Relaxed structures from a DFT study of the aqueous equilibrium [Cd(C2HO4)(H2O)5]⁺ ⇌ [Cd(C2O4)(H2O)4] + H2O + H⁺; ligand, in any protonation state: oxalate

They can include metastable forms and fragments. Learned potentials proposed many of the starting structures.

A dissolved species (2 C, 1 Cd, 11 H and 9 O atoms, charge +1, singlet), relaxed in B3LYP-D4 in a continuum of water:
23
pbc="F F F"
Cd -0.138 -0.327 0.893
O -0.724 0.215 -1.259
C 0.074 0.581 -2.157
O 1.318 0.692 -2.103
C -0.568 0.949 -3.531
O -1.757 0.896 -3.755
O 0.313 1.329 -4.443
O 2.111 0.009 0.371
O -2.373 -0.854 1.346
O 0.119 -2.598 0.337
O -0.514 1.909 1.537
O 0.332 -0.737 3.152
H 1.206 1.295 -4.033
H 2.494 0.755 0.86
H 2.006 0.32 -0.567
H -2.918 -0.827 0.543
H -2.784 -0.213 1.95
H 1.033 -2.903 0.454
H -0.417 -3.185 0.895
H -0.643 2.478 0.76
H 0.249 2.291 2.002
H 1.201 -0.388 3.411
H 0.382 -1.689 3.336

A dissolved species (2 C, 1 Cd, 9 H and 8 O atoms, charge +1, singlet), relaxed in B3LYP-D4 in a continuum of water:
20
pbc="F F F"
Cd 0.442 0.284 0.097
O -1.269 -0.459 -1.439
C -2.165 -1.046 -0.852
O -3.202 -1.543 -1.481
C -2.163 -1.259 0.696
O -1.169 -0.789 1.312
O -3.14 -1.868 1.155
O -0.657 2.326 0.383
O 1.555 1.233 -1.7
O 1.622 -1.711 -0.233
O 1.909 0.832 1.81
H 2.512 1.309 -1.551
H 2.546 -1.563 -0.494
H 2.782 0.418 1.706
H -0.1 3.091 0.163
H 1.671 -2.248 0.576
H 1.467 0.701 -2.509
H 2.084 1.785 1.873
H -0.934 2.47 1.303
H -3.789 -1.964 -0.814

A dissolved species (2 C, 1 Cd, 13 H and 10 O atoms, charge +1, singlet), relaxed in B3LYP-D4 in a continuum of water:
26
pbc="F F F"
Cd -0.532 0.306 -0.544
O 4.023 -0.78 2.794
C 2.913 -1.051 2.395
O 2.243 -2.114 2.816
C 2.136 -0.196 1.346
O 0.993 -0.649 1.065
O 2.703 0.818 0.902
O -1.069 1.2 1.646
O -1.088 0.387 -2.891
O -2.235 2.052 -0.934
O 1.059 1.954 -0.868
O -2.272 -1.201 -0.14
O 0.723 -1.471 -1.621
H 1.377 -2.118 2.351
H 1.784 1.635 -0.262
H -2.016 1.206 1.858
H -0.663 0.605 2.297
H -1.877 0.95 -2.947
H -1.351 -0.465 -3.275
H -1.984 2.871 -0.476
H -3.082 1.799 -0.533
H 1.428 1.926 -1.765
H -2.313 -1.902 -0.811
H -2.157 -1.668 0.704
H 0.197 -2.054 -2.192
H 1.061 -2.044 -0.913

A dissolved species (2 C, 1 Cd, 7 H and 7 O atoms, charge +1, singlet), relaxed in B3LYP-D4 in a continuum of water:
17
pbc="F F F"
Cd 0.417 -0.142 0.528
O -0.446 -1.505 -1.026
C -1.118 -0.988 -1.964
O -1.676 -1.553 -2.911
C -1.256 0.567 -1.915
O -0.756 1.242 -1.026
O -1.944 1.103 -2.889
O 1.527 -1.829 1.595
O -0.886 0.54 2.259
O 2.28 1.126 0.264
H 1.896 -1.57 2.456
H -1.239 1.438 2.141
H 2.082 2.046 0.023
H -0.422 0.554 3.113
H 0.955 -2.593 1.78
H 2.837 1.18 1.059
H -2.251 0.385 -3.486

A dissolved species (2 C, 1 Cd, 9 H and 8 O atoms, charge +1, singlet), relaxed in B3LYP-D4 in a continuum of water:
20
pbc="F F F"
Cd 0.525 0.284 0.067
O -1.212 -0.509 -1.41
C -2.104 -1.065 -0.788
O -3.161 -1.562 -1.381
C -2.07 -1.236 0.765
O -1.058 -0.758 1.346
O -3.041 -1.824 1.26
O -0.568 2.356 0.126
O 1.791 1.207 -1.64
O 1.765 -1.666 -0.277
O 1.857 0.955 1.851
H 2.074 0.552 -2.3
H 2.7 -1.566 -0.029
H 2.452 0.25 2.157
H -0.023 3.053 0.53
H 1.437 -2.402 0.265
H 1.302 1.879 -2.144
H 2.442 1.695 1.617
H -1.368 2.315 0.676
H -3.74 -1.957 -0.69

A dissolved species (2 C, 1 Cd, 9 H and 8 O atoms, charge +1, singlet), relaxed in B3LYP-D4 in a continuum of water:
20
pbc="F F F"
Cd 0.463 0.279 0.039
O -1.286 -0.503 -1.431
C -2.173 -1.066 -0.806
O -3.226 -1.574 -1.397
C -2.136 -1.232 0.747
O -1.126 -0.747 1.326
O -3.104 -1.823 1.246
O -0.594 2.351 0.247
O 1.587 1.18 -1.78
O 1.621 -1.712 -0.384
O 1.942 0.79 1.754
H 2.157 1.931 -1.543
H 2.561 -1.664 -0.144
H 2.847 0.488 1.572
H 0.022 3.08 0.428
H 1.266 -2.452 0.136
H 2.179 0.536 -2.201
H 2.019 1.747 1.907
H -1.219 2.36 0.991
H -3.8 -1.972 -0.705

A dissolved species (2 C, 1 Cd, 13 H and 10 O atoms, charge +1, singlet), relaxed in B3LYP-D4 in a continuum of water:
26
pbc="F F F"
Cd -0.527 0.296 -0.554
O 4.054 -0.771 2.758
C 2.947 -1.049 2.355
O 2.288 -2.124 2.763
C 2.16 -0.189 1.317
O 1.024 -0.651 1.028
O 2.716 0.838 0.888
O -1.072 1.171 1.639
O -0.991 0.448 -2.915
O -2.261 2.013 -0.938
O 1.039 1.975 -0.85
O -2.281 -1.21 -0.2
O 0.643 -1.546 -1.617
H 1.42 -2.13 2.301
H 1.774 1.659 -0.256
H -2.022 1.216 1.83
H -0.705 0.563 2.301
H -1.794 0.99 -2.986
H -1.213 -0.399 -3.333
H -2.038 2.825 -0.455
H -3.114 1.734 -0.567
H 1.401 1.973 -1.75
H -2.037 -2.109 -0.477
H -2.5 -1.288 0.743
H 0.077 -2.149 -2.125
H 1.012 -2.085 -0.898

A dissolved species (2 C, 1 Cd, 13 H and 10 O atoms, charge +1, singlet), relaxed in B3LYP-D4 in a continuum of water:
26
pbc="F F F"
Cd -0.534 0.315 -0.542
O 4.012 -0.812 2.795
C 2.897 -1.071 2.4
O 2.214 -2.121 2.831
C 2.129 -0.213 1.346
O 0.983 -0.655 1.066
O 2.708 0.794 0.898
O -1.068 1.203 1.65
O -1.097 0.39 -2.883
O -2.24 2.061 -0.924
O 1.061 1.96 -0.853
O -2.259 -1.208 -0.136
O 0.75 -1.439 -1.635
H 1.346 -2.117 2.368
H 1.789 1.63 -0.255
H -2.015 1.219 1.859
H -0.671 0.599 2.299
H -1.889 0.947 -2.946
H -1.353 -0.467 -3.26
H -1.996 2.875 -0.455
H -3.091 1.801 -0.535
H 1.425 1.942 -1.752
H -2.336 -1.866 -0.847
H -2.096 -1.728 0.669
H 0.244 -2.018 -2.227
H 1.086 -2.019 -0.933

A dissolved species with 12 outer waters (2 C, 1 Cd, 35 H and 21 O atoms, charge +1, singlet), relaxed in B3LYP-D4 in a continuum of water:
59
pbc="F F F"
Cd 0.319 -0.119 0.391
O -0.35 0.607 -1.743
C 0.367 1.033 -2.68
O 1.603 1.209 -2.702
C -0.386 1.387 -3.997
O -1.584 1.258 -4.124
O 0.393 1.839 -4.962
O 2.496 0.387 -0.291
O -1.958 -0.68 0.841
O 0.533 -2.225 -0.635
O -0.288 1.933 1.319
O 0.911 -0.833 2.505
H 1.316 1.854 -4.626
H 2.935 1.083 0.256
H 2.342 0.761 -1.196
H -2.5 -0.229 0.143
H -2.158 -0.221 1.694
H 1.282 -2.748 -0.265
H -0.259 -2.736 -0.358
H -0.962 2.418 0.773
H 0.422 2.587 1.555
H 1.868 -0.69 2.701
H 0.753 -1.803 2.599
O 4.156 -1.685 0.593
H 3.59 -2.488 0.63
H 3.612 -1.025 0.111
O -4.131 1.518 -5.283
H -4.252 1.014 -6.102
H -3.174 1.464 -5.088
O 2.384 -3.791 0.708
H 2.534 -4.698 0.402
H 1.749 -3.853 1.463
O -5.095 0.375 -2.961
H -5.296 -0.558 -3.129
H -4.804 0.736 -3.834
O 1.644 3.69 1.972
H 1.59 3.956 2.902
H 2.457 3.131 1.905
O -2.098 0.86 3.101
H -1.681 0.419 3.856
H -1.366 1.339 2.645
O -2.251 3.107 -0.13
H -2.676 2.303 -0.519
H -2.919 3.49 0.458
O 0.394 -3.533 2.551
H -0.42 -3.592 1.992
H 0.207 -4.025 3.364
O -1.623 -3.341 0.736
H -1.944 -2.408 0.819
H -2.398 -3.892 0.552
O 3.593 -0.383 2.875
H 3.92 -0.949 2.122
H 4.069 -0.672 3.669
O -3.03 0.717 -1.198
H -2.184 0.652 -1.694
H -3.763 0.564 -1.845
O 3.714 1.986 1.565
H 3.779 1.206 2.172
H 4.621 2.296 1.424

A dissolved species with 12 outer waters (2 C, 1 Cd, 37 H and 22 O atoms, charge +1, singlet), relaxed in B3LYP-D4 in a continuum of water:
62
pbc="F F F"
Cd -0.266 0.298 -0.61
O 4.915 -0.256 1.737
C 3.828 -0.716 1.422
O 3.537 -1.976 1.626
C 2.736 0.175 0.745
O 1.65 -0.407 0.507
O 3.057 1.354 0.499
O -0.426 1.692 1.408
O -0.285 0.186 -3.01
O -2.183 1.698 -1.138
O 1.114 2.218 -1.132
O -1.948 -0.862 0.656
O 0.076 -2.139 -1.142
H 2.609 -2.271 1.356
H 1.894 2.043 -0.543
H -1.373 1.814 1.593
H -0.068 1.242 2.209
H -1.213 0.251 -3.335
H 0.088 -0.658 -3.364
H -1.82 2.619 -1.197
H -2.748 1.687 -0.329
H 1.441 2.203 -2.062
H -2.292 -1.602 0.099
H -1.494 -1.291 1.425
H -0.833 -2.516 -1.181
H 0.507 -2.56 -0.362
O 4.756 2.098 3.248
H 4.891 1.425 2.548
H 4.325 2.84 2.797
O 0.989 -2.148 -3.673
H 0.747 -2.35 -2.734
H 0.511 -2.801 -4.206
O -0.866 4.073 -1.25
H -0.043 3.547 -1.102
H -0.978 4.606 -0.449
O -3.339 1.341 1.308
H -4.278 1.298 1.544
H -3.031 0.409 1.188
O 1.236 -3.168 1.149
H 0.582 -2.805 1.802
H 1.316 -4.115 1.339
O -0.548 -1.921 2.738
H -0.152 -1.114 3.163
H -1.015 -2.397 3.442
O 2.974 0.476 4.59
H 2.986 0.709 5.53
H 3.586 1.12 4.155
O -4.05 -1.92 -3.153
H -4.993 -1.843 -2.943
H -3.734 -0.99 -3.271
O 1.592 1.998 -3.828
H 0.84 1.368 -3.717
H 1.223 2.756 -4.305
O -2.966 0.565 -3.437
H -3.299 1.191 -4.097
H -2.851 1.078 -2.596
O 0.441 0.4 3.685
H 1.387 0.448 3.997
H -0.089 0.733 4.425
O -2.584 -2.854 -1.093
H -3.159 -2.556 -1.849
H -2.914 -3.723 -0.821
